Computed values

Ag(111) + 20.8 Cl/nm² (adsorbed on the bare surface), 0.86 nm² cell by r²SCAN+rVV10 (remark: a rebuilt layer, which a real surface needn't reach; this method missed its lab check on level shifts) → work function 5.86 eV, change in work function from the unmodified surface 1.35 eV
loss of NCO from AlCl(NCO) to give AlCl in the gas phase by CCSD(T)//ωB97X-D3(BJ) (remark: not checked against measurements) → bond dissociation energy at 0 K 3.14 eV
reaction Al(EtCp)I2* → Al(EtCp)I* + I* on Al/Ir-terminated IrAl(110) by harmonic transition-state theory on r²SCAN+rVV10//rev-vdW-DF2 (remark: the same calculation in rev-vdW-DF2 missed its lab check on barriers; the barrier may be too low, as DFT didn't follow the whole path; the barrier may be far too high, as the path may not begin at the reactant's lowest pose) → log10 of the forward rate constant in s⁻¹ (200 °C) 6.9, log10 of the forward rate constant in s⁻¹ (300 °C) 8.0, log10 of the forward rate constant in s⁻¹ (400 °C) 8.8, log10 of the backward rate constant in s⁻¹ (300 °C, per site at unit coverages) 3.6, log10 of the reaction probability per collision from the gas (300 °C) 0.0
added oxygen atom in amorphous W₃₆Si₁₄N₅₀, in one cell, at the highest saddle of the easiest endless path, with nearby atoms Si 1.64, Si 1.66, N 2.16 Å away, without zero-point energy by r2SCAN (remark: not checked against measurements; for H in metallic glasses such barriers are mostly above the measured ones; a learned potential made the glass) → activation energy of permeation (per atom, from triplet O2 gas) -0.24 eV, activation energy of diffusion 3.77 eV
amorphous SiO2 with 4.1 OH per nm², tricarbonyl(1,3-cyclohexadiene)ruthenium adsorbed on a full inhibitor layer of (dimethylamino)trimethylsilane (bound by SiMe3(NMe2) + H* → SiC3H9* + C2H7N; 2.8 per nm²), less one molecule per cell,, 1.45 nm² cell, gas at 10 Pa by transition-state theory on ωB97M-V//r²SCAN+rVV10 (remark: not checked against measurements; one patch of a glass that a learned potential made; the slab has a lower form; with estimated vibrations) → log10 of the equilibrium fractional coverage by the intact molecule, ignoring reactions (250 °C) -7.7
reaction CH₂CN* → CH₂* + CN* on Si-terminated IrSi(011) (axes b < a < c) by rev-vdW-DF2 (remark: not checked against measurements) → reaction energy (each species adsorbed separately) 0.51 eV
Σ5 (210)[001] symmetrical tilt grain boundary of CsCl-type NiAl with interstitial nitrogen, 1.36 solute atoms per nm² by RPBE (remark: not checked against measurements) → segregation energy from the same sort of site in bulk NiAl (negative if bound) (most stable site) -1.63 eV
HfCl₄ on clean AlN(101̄0), coverage 1.08 per nm², intact by r²SCAN+rVV10 → shortest bond from adsorbate Cl to surface Al 2.29 Å, shortest bond from adsorbate Hf to surface N 2.08 Å, largest change in Hf-Cl bond length on adsorption 0.350 Å
aqueous-phase scission of the silicon–nitrogen bond in Si(NH₂)₃-NHBH₂ (a molecular model for SiBN) by HF, 3 further explicit waters, etchant at 1 mol/L, associative path by DLPNO-CCSD(T)/CBS//B3LYP-D4 plus ωB97M-V/SMD solvation (remark: this method missed its lab check; probably overstates the barrier, as another protonated group would leave first; ωB97M-V's Si-N barriers are far below those from measured etch rates) → Gibbs energy barrier at 25 °C (largest rise from the reactants or any minimum reached first, even off the path) 99.3 kJ/mol, log10 of the Eyring rate per bond in s⁻¹ (25 °C, 1 mol/L of etchant) -4.6
zinc- and silicon-codoped wurtzite Al₀.₇₅Sc₀.₂₅N, with 8.33% and 8.33% of cation sites occupied, respectively, stress-free, one quasi-random Al28Sc12Si4Zn4N48 cell, lowest unconstrained path found for polarization reversal in 48 formula units by HSE06 on r²SCAN+rVV10 geometries (remark: not checked against measurements) → switching barrier 67.1 meV per formula unit
wurtzite GaN (No. 186), vacancy–Fe defect pair (V_N–Fe_Ga), charge +2, spin 2, about Cs symmetry, nucleus: Ga with 3 N at 1.87 to 1.88 Å, 3.66 Å from the atom with the most spin by HSE06 (remark: the isotropic part lacks core polarization) → principal ⁶⁹Ga hyperfine value (smallest in size) 2.25 MHz, principal ⁶⁹Ga hyperfine value (middle in size) 5.12 MHz, principal ⁶⁹Ga hyperfine value (largest in size) 5.52 MHz
electron-induced heterolytic cleavage of gas-phase CoO into the Co cation and the O anion by r²SCAN-D4//ωB97X-D3(BJ) (remark: not checked against measurements) → thermochemical threshold energy at 0 K 10.99 eV
monoclinic HfO₂, Si–C defect pair (Si_Hf–C_O), charge +3, spin 1/2, on the O site with 3 Hf at a mean 2.08 Å, about C1 symmetry, nucleus: C with 2 O at 1.33 to 1.38 Å, 1 Si at 1.84 Å and 1 Hf at 2.71 Å, part of the defect and with the most spin by r²SCAN on HSE06 geometries (remark: in a test radical the isotropic part was over 25% off the all-electron value) → isotropic ¹³C hyperfine coupling a 163 MHz, axial ¹³C hyperfine coupling b (A∥ = a + 2b) 57.4 MHz
the gas-phase dissociation Zr(NCO)4⁻ → Zr(NCO)3 + NCO⁻ by ωB97M-V//ωB97X-D3(BJ) (remark: not checked against measurements) → dissociation energy at 0 K 3.36 eV
decomposition of adsorbed SiI₂N(C(CH₃)(NCH₃))(CH₃) to adsorbed N,N'-dimethylacetamidinate and adsorbed SiI₂ over the Ru/Si-terminated (110) surface of RuSi in the CsCl structure, Me-amd: N,N'-dimethylacetamidinate by RPBE//rev-vdW-DF2 (remark: further bonds break past the saddle) → activation barrier from the adsorbed reactant 0.55 eV
(111)-oriented SrTiO₃/LaScO₃ perovskite superlattice, 3 and 1 cation planes in turn, stress-free, space group P1, pseudocubic axes a ≤ b ≤ c by PBEsol on r²SCAN+rVV10 geometries (remark: this method missed its lab check; its symmetry isn't settled) → optical permittivity along a 5.72, optical permittivity along b 5.76, optical permittivity along c 5.74
amorphous form of InGaZnO₄, In atom (with a share of the trapped electrons; neighbours O at 2.11, 2.26, 2.26 and 2.30 Å; nearest metal Zn at 2.55 Å; 1.87 Å from the defect) at an O vacancy holding one H (charge -1; as H on metal; the missing O was bonded to 3 In and 1 Zn; nearest metals Zn at 1.6 Å, In at 1.9 Å, In at 2.4 Å, In at 2.4 Å and Ga at 3.5 Å) by HSE06 on r²SCAN geometries (remark: such values missed their lab check, which had only other elements; a learned potential made the glass; metals trap two of the electrons, and in HSE06 such forms are almost never as stable as charge +1) → quadrupole coupling C_Q of ¹¹⁵In -369 MHz, field-gradient asymmetry η 0.22
gaseous BH2(OEt), name: ethoxyborane by binary-encounter-Bethe (BEB) theory on Hartree-Fock orbitals with an ωB97M-V threshold (remark: not checked against measurements) → peak total electron-impact ionization cross section 9.02 Å², electron energy at the peak of the ionization cross section 80 eV
gaseous Si(tBu)Cl, name: (tert-butyl)chlorosilicon by ωB97M-V//ωB97X-D3(BJ) (remark: not checked against measurements) → adiabatic ionization energy 8.01 eV
Σ33 (225)[1-10] symmetric tilt grain boundary in rock-salt TiN by LAK + Landauer transport (remark: the same calculation in r2SCAN missed its lab check on pure metals' clean boundaries) → specific resistance 1.88 fΩ m², mean electron reflection probability 70.4 %, Landauer conductance per area 0.3736 ×10¹⁵ S/m²
gaseous NI2, name: nitrogen diiodide by CCSD(T)//ωB97X-D3(BJ) (remark: not checked against measurements) → vertical ionization energy 8.71 eV, vertical electron affinity 2.09 eV, adiabatic electron affinity (the anion is in loosely held pieces) 2.33 eV, anion vertical detachment energy (the anion is in loosely held pieces) 3.62 eV
unsupported 6-cation-layer ZrO₂ (001) slab cleaved from the antipolar Pbca phase, indexed on a 10.1 × 5.3 × 5.1 Å cell, with 2 H2O taken up on each face per 53 Å² cell by one-shot HSE06 on r²SCAN+rVV10 orbitals and geometries (remark: not checked against measurements; sensitive to the arrangement of H) → change in ionisation energy from the bare film (from the bulk band edge, mean of both faces) -0.76 eV
decomposition of surface-bound CH₂CHCC to surface-bound CHCHCC and hydrogen adatom on Mo(110) by harmonic transition-state theory on RPBE//rev-vdW-DF2 → log10 of the forward rate constant in s⁻¹ (200 °C) 8.5, log10 of the forward rate constant in s⁻¹ (300 °C) 9.4, log10 of the forward rate constant in s⁻¹ (400 °C) 10.0, log10 of the backward rate constant in s⁻¹ (300 °C, per site at unit coverages) 5.9
Si on Mo's site in free-standing monolayer 2H-MoSe2 by HSE06 (remark: the spin is unsure; such sites, shapes and spins missed their lab check) → net spin moment (charge 0) 2 μB